Computed values

| compound | space group | case | functional | remark | result |
|---|---|---|---|---|---|
| Cu2MgSiSe4 | I-42m | (103) surface, ending in Se over Si, from the bulk band edges | HSE | - | valence band maximum below the vacuum level 5.80 eV |
| (20-1) Sb2O5 surface | C2/c | terminated by O (out of 3 O) over a half layer of Sb, O, 2 O (out of 3 O) and O, from the bulk band edges | HSE | The electron affinity lies outside the usual range, so it may be wrong | valence band maximum below the vacuum level 11.48 eV |
| (101) Nb5Si3 surface | I4/mcm | terminated by Si over Nb and, on the other side, terminated by Nb over Si | r²SCAN | - | avg. surface energy γs 2.67 J m-2; mean direction-averaged surface stress (tensile positive) 2.2 N/m |
| Ti4IrAg | P4/mmm | (100) surface, ending in Ti2Ag over Ti2Ir | r²SCAN | - | work function φ 3.69 eV |
| BaSr2As2 | P-3m1 | arsenic vacancy (V_As) | DD-RSH-CAM | further charges may be stable | (+2/+3) thermodynamic transition level above the valence band edge 0.20 eV; (+2/+3) thermodynamic transition level below the conduction band edge 2.12 eV; (+1/+2) thermodynamic transition level above the valence band edge 1.13 eV; (+1/+2) thermodynamic transition level below the conduction band edge 1.19 eV |
| luzonite-type In0.75Ga0.25As | P-43m | neutral indium vacancy (V_In), In-rich | r²SCAN+rVV10 | - | energy of formation 3.64 eV |
| tetragonal SrTiO3 | I4/mcm | magnesium-on-titanium substitution (Mg_Ti) | HSE | sensitive to the host's soft mode; the perfect host can distort, which the reference lacks; shallow levels aren't counted | lowest stable q -2 e |
| wurtz-stannite Cu2ZnSiS4 | - | nitrogen-on-sulfur substitution (N_S), site 2a: 0 0.68 0.34 | r²SCAN with HSE06 band edges | further charges may be stable | (−1/0) thermodynamic transition level above the valence band edge 0.70 eV; (−1/0) thermodynamic transition level below the conduction band edge 1.97 eV |
| SrLuCuS3 | Cmcm | samarium-on-lutetium substitution (Sm_Lu), defect formation energy minimized over growth conditions | r²SCAN with HSE06 band edges | - | formation energy in the 0 charge state with the Fermi level at the valence band maximum 0.13 eV |
| Gd3NbO7 | C2221 | - | r²SCAN | - | net magnetic moment μ 0.00 Bohr magnetons per atom |
| α-Al2O3 | R-3c | vacancy of O next to interstitial H | HSE | shallow levels aren't counted | maximum stable charge 3 e; lowest stable q -3 e |
| (100) SrRuO3 surface | Cm | terminated by 2 O over Ru, from the bulk band edges | HSE | - | valence band maximum below the vacuum level 5.53 eV |
| hexagonal V5Si3 | - | dilute boron-on-silicon substitution (B_Si) | r²SCAN | with a chemical potential of -0.92 eV for the replaced atom | solution enthalpy referenced to the pure solute element -0.24 eV |
| YGG (Y3Ga5O12) | - | (110) surface plane, terminated by a half layer of Ga over O, from the bulk band edges | HSE | - | electron affinity 2.60 eV |
| ordoñezite (ZnSb2O6) | - | fluorine-on-oxygen substitution (F_O), Wyckoff 8j, (x, y, z) = (0.3, 0.3, 0.33), defect E_f minimized over growth conditions | r²SCAN with HSE06 band edges | - | formation energy for EF in the middle of the band gap -0.66 eV |
| (10-1) Ba2VS4 surface | P21/m | terminated by Ba over S | r²SCAN+rVV10 | - | computed Eg,surf 0.22 eV |